DFT results

Calculations on SmSF (space group P4/nmm) with the Bethe-Salpeter equation for an X-ray absorption spectrum (on r2SCAN's bands) yield a cross-section at the first peak of the F K edge by the Bethe-Salpeter equation of 1.86 Mb.

With the Bethe-Salpeter equation for an X-ray absorption spectrum (on r2SCAN's bands), we obtain for K3SiF7 (space group P4/mbm) (remark: at one of F's 3 sites) a cross-section at the first peak of the F K edge by the Bethe-Salpeter equation of 2.09 Mb.

Calculations on LaHf2F11 (space group Ibam) with the Bethe-Salpeter equation for an X-ray absorption spectrum (on r2SCAN's bands) (remark: at one of F's 4 sites) yield a cross-section at the first peak of the F K edge by the Bethe-Salpeter equation of 1.21 Mb.

With the Bethe-Salpeter equation for an X-ray absorption spectrum (on r2SCAN's bands), we obtain for BaAgSeF (space group P4/nmm) a cross-section at the first peak of the F K edge by the Bethe-Salpeter equation of 0.89 Mb.

With the Bethe-Salpeter equation for an X-ray absorption spectrum (on r2SCAN's bands), we obtain for KSn(SO4)F (space group P-1) a cross-section at the first peak of the F K edge by the Bethe-Salpeter equation of 1.56 Mb.

Calculations on SrMgF4 (space group Cmc21) with the Bethe-Salpeter equation for an X-ray absorption spectrum (on r2SCAN's bands) (remark: at one of F's 4 sites) yield a cross-section at the first peak of the F K edge by the Bethe-Salpeter equation of 1.50 Mb.

With the Bethe-Salpeter equation for an X-ray absorption spectrum (on r2SCAN's bands), we obtain for SnS2O6F2 (space group P21/c) (remark: at one of F's 2 sites) a cross-section at the first peak of the F K edge by the Bethe-Salpeter equation of 3.15 Mb.

With the Bethe-Salpeter equation for an X-ray absorption spectrum (on r2SCAN's bands), we obtain for Pb2(SO4)F2 (space group C2/c) a cross-section at the first peak of the F K edge by the Bethe-Salpeter equation of 2.44 Mb.

Calculations on LiMgAlF6 (space group P321) with the Bethe-Salpeter equation for an X-ray absorption spectrum (on r2SCAN's bands) (remark: at one of F's 3 sites) yield a cross-section at the first peak of the F K edge by the Bethe-Salpeter equation of 1.39 Mb.

With the Bethe-Salpeter equation for an X-ray absorption spectrum (on r2SCAN's bands), we obtain for Rb2PdCl3F (space group Amm2) a cross-section at the first peak of the F K edge by the Bethe-Salpeter equation of 1.18 Mb.

With the Bethe-Salpeter equation for an X-ray absorption spectrum (on r2SCAN's bands), we obtain for beta-KrF2 a cross-section at the first peak of the F K edge by the Bethe-Salpeter equation of 3.33 Mb.

With the Bethe-Salpeter equation for an X-ray absorption spectrum (on r2SCAN's bands), we obtain for SrHF3 (space group Pnma) a cross-section at the first peak of the F K edge by the Bethe-Salpeter equation of 0.46 Mb.

With the Bethe-Salpeter equation for an X-ray absorption spectrum (on r2SCAN's bands), we obtain for K5ThF9 (space group Cmc21) (remark: at one of F's 7 sites) a cross-section at the first peak of the F K edge by the Bethe-Salpeter equation of 0.99 Mb.

With the Bethe-Salpeter equation for an X-ray absorption spectrum (on r2SCAN's bands), we obtain for β-BaZrF6 (remark: at one of F's 2 sites) a cross-section at the first peak of the F K edge by the Bethe-Salpeter equation of 0.67 Mb.

Calculations on LiAsF6·H2O (space group Imma) with the Bethe-Salpeter equation for an X-ray absorption spectrum (on r2SCAN's bands) (remark: at one of F's 2 sites) yield a cross-section at the first peak of the F K edge by the Bethe-Salpeter equation of 1.98 Mb.

Calculations on HgC4F6 (space group P-1) with the Bethe-Salpeter equation for an X-ray absorption spectrum (on r2SCAN's bands) (remark: at one of F's 3 sites) yield a cross-section at the first peak of the F K edge by the Bethe-Salpeter equation of 2.81 Mb.

Calculations on BaZn(BO3)F (space group P-6) with the Bethe-Salpeter equation for an X-ray absorption spectrum (on r2SCAN's bands) yield a cross-section at the first peak of the F K edge by the Bethe-Salpeter equation of 1.36 Mb.